B2GP-PLYP-D3(BJ)//ωB97X-D3(BJ) predicts that the reaction SiF3Br(g) + e⁻ → SiF3⁺(g) + Br⁻(g) + e⁻ (remark: not checked against measurements) has a thermochemical threshold E_th(0 K) of 10.05 eV.

RPBE ΔSCF on r²SCAN+rVV10 geometries gives a C atom (in C6H6N; bonded to N and 2 C) of the adsorbed product of the step aniline → NHPh* + H* (aniline dissociates at a bond to H) on adsorbate-free Ru(0001) (surface concentration Γ = 0.99 nm⁻²) (remark: its lab check passed, but had no case like this; the product may have lower forms) a BE(C 1s) relative to the Fermi edge with single-line experimental calibration of 285.41 eV.

ωB97X-D3(BJ) gives gaseous MoH(NH2NH)Cp2 an electric dipole magnitude of 2.96 D.

DFT (PBEsol) gives O-vacancy-assisted migration of O-site S in sapphire (aluminum(III) oxide) (path: the lowest for long-range travel, charge +2) (remark: a rival form or path lies close; not checked against measurements) a lowest eigenvalue of the saddle-point elastic dipole tensor relative to the orientation-averaged ground state (positive for lattice expansion) of -4.5 eV, a middle eigenvalue of ΔP = P_saddle − ⟨P_ground state⟩, with ⟨ ⟩ the average over orientations (positive for lattice expansion) of 10.6 eV and a largest eigenvalue of ΔP_ij = P_ij(saddle) − ⟨P_ij(ground state)⟩ averaged over orientations (positive for lattice expansion) of 13.6 eV.

r²SCAN+rVV10 on r²SCAN geometries gives cleavage on the (111) plane of NbC (space group Fm-3m) (with a stepped cut in a cell of 6.34 × 6.34 Å at 60°) (remark: not checked against measurements) a Griffith work of fracture after relaxation (both fracture surfaces together, lowest-energy structure identified by r2SCAN) of 6.70 J/m^2.

DFT (r2SCAN) gives an O atom (bonded to 2 In, 1 Ga and 1 Zn; 2.48 Å from the defect) at interstitial H (charge -1; as a hydroxyl; nearest metals In at 2.6 Å, Ga at 2.7 Å, In at 2.7 Å, In at 2.7 Å and In at 2.8 Å) in In-Ga-Zn oxide (amorphous, 10:1:1 metal atomic ratio) (remark: such values missed their lab check; a learned potential made the glass; it may ionize in a larger cell; metals trap two of the electrons, and in HSE06 such forms are almost never as stable as charge +1) a ¹⁷O quadrupolar coupling constant C_Q of -2.62 MHz and a η_Q of 0.71.

DFT (PBEsol) predicts that the band of the scissor of NH2 bonded to Si (2 modes per cell) at the reacting site after the step N-H* + SiMe3(NMe2) → N-SiMe3* + HNMe2 on Si(100)-(2×1) with coadsorbed NH2 and H (one pair per dimer, all NH2 along one edge of the dimer row) (lateral cell size 1.2 nm²) (remark: the product may have lower forms) has a harmonic band position averaged over modes with intensities as weights of 1501 cm⁻¹.

a collision-limit estimate on ωB97M-V//PBE0-D3(BJ) predicts that the gas-phase reaction [Ga(OtBu)3]2 → 2 Ga(OtBu)3 (remark: not checked against measurements) has an upper bound on log10(k∞/s⁻¹) at 200 °C of -2.5, an upper bound on log10(k∞/s⁻¹) at 300 °C of 1.5 and an upper bound on log10(k∞/s⁻¹) at 400 °C of 4.3.

hybrid DFT (HSE06) gives a Ca_{Ga}-H_{i} pair in wurtzite gallium mononitride (space group No. 186) (total magnetic moment 1 μB for q = +1 and 0 μB for q = 0) a (0/+) CTL above the VBM of 0.04 eV and a (0/+) CTL below the CBM of 3.17 eV.

HSE06 on r²SCAN geometries gives Ge:Al (Fd-3m, [Al] = 6.8×10²⁰ cm⁻³, 1.56% of Ge sites) (regularly spaced neutral dopants, constrained to the pristine r2SCAN cell, no SO coupling, CBM assigned to the L point) (remark: this method missed its lab check; the band edge that is followed isn't the host's outermost in this method) a computed E_g(doped) − E_g(undoped), taken between host-like band edges of -0.032 eV.

PBEsol ΔSCF on r²SCAN+rVV10 geometries gives an N atom (bonded to 2 C and Si) of intact adsorbed SiH(NMe2)3 on (111)-oriented CoSi2 with a bare surface ending in the atomic planes Si, Co, Si (surface concentration Γ = 0.91 nm⁻²) (remark: not checked against measurements; at best metastable, as a reacted form is lower; the hole is probably overscreened in this small cell; a charge-transfer final state, so the main line may lie higher) a ΔBE(N 1s) vs. N bonded to 2 C and Si in SiH(NMe2)3(g) (adsorbate-free surface work function added) of 1.43 eV.

optB88-vdW//rev-vdW-DF2 gives the reaction AlH2F* → AlHF* + H* on Al-terminated Al3Ta(110) (remark: the same calculation in rev-vdW-DF2 missed its lab check; the top lies below the separated reactants or products) a reaction barrier measured from the adsorbed reactant of 0.50 eV and an energy of the activated complex relative to the reactant in the gas phase of -1.49 eV.

r²SCAN+rVV10 gives a 3-atom Pt cluster on monolayer WS2 (lowest flat-lying form) a shortest Pt-Pt internuclear distance in the cluster of 2.54 Å, a nearest-neighbour distance to surface S of 2.18 Å, a Bader net charge on the supported cluster (positive = electron-deficient) of -0.02 e, a μ_spin(cluster), Hirshfeld of 1.8 Bohr magnetons and a binding energy of the cluster to the surface, relative to the free cluster in the same frozen geometry (positive if bound) of 2.96 eV.

r²SCAN + T-matrix and Boltzmann transport gives Fe on Mg's site in MgO (space group Fm-3m) (charge +1, 5 unpaired electrons, no free-carrier scattering, 1e20 defects/cm³) (remark: this method missed its lab check on dopants that give free carriers; leaves out scattering by the defect's spin or reorientation) a lattice thermal conductivity at 300 K with defect scattering from the mass difference only of 46.9 W m-1 K-1.

DFT (PBEsol) predicts that wurtzite GaN with Sc on 50% of the cation sites ((0001) film at 0% biaxial strain, one quasi-random Ga24Sc24N48 cell) (remark: not checked against measurements) has a piezoelectrically stiffened longitudinal sound velocity along the c axis of 6.39 km/s.

transition-state theory on HSE06-D3(BJ)//r²SCAN+rVV10 gives the reaction O-Hf(NEtMe)3* + MeOH → O-Hf(NEtMe)2(OMe)* + HNEtMe (co-reactant's ligand exchange; following O-H* + Hf(NEtMe)4 → O-Hf(NEtMe)3* + HNEtMe; the grafted Hf is bonded to one O and one OH of the surface) on α-cristobalite SiO2(101) surface with a single-silanol density of 4.9 nm⁻² (1.63 nm² slab cell) (remark: r2SCAN+rVV10 missed its lab check on barriers; a barrierless path may exist; the products lie above the transition state) a log10[k(100 °C)/s⁻¹], starting from the adsorbed state of 10.5, a log10[k(200 °C)/s⁻¹], starting from the adsorbed state of 11.0, a log10[k(300 °C)/s⁻¹], starting from the adsorbed state of 11.3 and a log10[k(400 °C)/s⁻¹], starting from the adsorbed state of 11.6.